First-principles data

[Si(C₂H₄NO₂)(OH)₃] in aqueous solution, trigonal bipyramidal, singlet, ligand bound by 1 O on N and 1 carbonyl O, protonated at amide N; ligand, in any protonation state: acetohydroxamate / ωB97M-V/SMD//B3LYP-D4 with no outer waters / Wiberg bond order from Si to the ligand's O on N 0.59 / Wiberg bond order from Si to the ligand's carbonyl O 0.38 / lowest Wiberg bond order from Si to hydroxide 0.65 / highest Wiberg bond order from Si to hydroxide 0.72